SCAN gives As substituting for N (6-fold site) in Mg5ZnN4 [Pmmn] (1 in 16) (remark: doubtful: it includes the strain energy of another functional's geometry) a substitutional energy of 1.92 eV.